Compound	Space group	System	Functional	Remark	Result	experiment
GeSnF₂I₂	-	2D form	HSE06 hybrid DFT	doubtful	electron affinity χ 4.09 eV	-
CoFeCr₂O₆	R3, No. 146	under biaxial strain of +0.5% in the (112̄0) plane	DFT (PBEsol)	-	lattice strain perpendicular to the (112̄0) planes -0.495 %	-
Nb₂S₅	I4/mmm, No. 139	-	GFN1-xTB (tight binding)	-	density of states within about 0.2 eV of the Fermi energy 0.692 states/eV per atom	-
VTaN₂	Pmm2, No. 25	-3% strain applied along the [100] axis	r2SCAN meta-GGA	without LO-TO splitting	highest phonon wavenumber at q = 0 (without LO–TO splitting) 651 cm^-1	-
FeAsS	P21/c	+4.5% shear strain between [100] and [010]	DFT (PBE)	-	calculated lowest direct band-gap energy E_dir 0.921 eV	unstrained FeAsS (P21/c): band gap = 0.78 eV
Mn₃VO₈	R3̄m, No. 166	-	PBE+D3(BJ)	-	volume per atom 10.9 A^3/atom	-
NbHf₂TaGe₄	Pmmm, No. 47	under biaxial strain of +1.2% in the (001) plane	PBE+D3(BJ)	-	density of states within about 0.2 eV of the Fermi energy 0.486 states/eV per atom; strain energy per atom 2.535 meV per atom; average in-plane normal stress (+ tensile, − compressive) 2.098 GPa	-
ZrVS4	P-6m2	-	PBE+D3(BJ)	-	formation energy -1.16 eV per atom	-
ScSb₃Te₆	-	2D form	DFT (PBEsol)	-	average distance from each atom to its closest neighbor 2.928 Å; out-of-plane distance between the outermost atoms 7.273 Å; unit-cell parameter a 4.185 Å; lattice constant b 7.311 Å; avg. NN distance at the Sc site (6 neighbors) 2.933 Å	-
LaBaNaTeO₆	F4̄3m, No. 216	-	SevenNet-l3i5 (machine-learned potential)	-	lowest zone-centre optic mode frequency (negative when imaginary) -208.0 cm^-1	-
Hf3Zr3N4	C2/m	-3% uniaxial strain along [001]	DFT (PBE)	-	longest Zr bond length in the first coordination shell 2.295 Å; strain averaged over the two transverse directions 0.742 %	-
CuSnO2	I4mm	-	CHGNet 0.3.0 (machine-learned potential)	doubtful: it relaxed to a cell whose proportions differ from the given one's by over 8%	volume per atom 17.7 A^3/atom	-
B2 AgMg	Pm3̄m, No. 221	+1.5% (111) biaxial strain, out-of-plane dimension fixed	vdW-DF-C09	-	lowest zone-centre optic mode frequency (negative when imaginary) 197.4 cm^-1	-
Ge₃SiO₈	Cmmm, No. 65	under biaxial strain of +1% in the (100) plane	r2SCAN meta-GGA	-	volume per atom 9.1 A^3/atom	-
Ti₂SrBaS₆	P6̄m2, No. 187	-	DFT (PBE)	doubtful	density of states within about 0.2 eV of the Fermi energy 0.200 states/eV per atom	-
rock-salt PbTe	Fm-3m	-	rev-vdW-DF2	-	mass density 8.010 g/cm^3; average distance from each atom to its closest neighbor 3.262 Å; unit-cell parameter a 6.524 Å; avg. NN distance at the Pb site (3 neighbors) 3.262 Å	density = 8.15 g/cm³ (altaite, 298 K), a = 6.44 Å (300 K)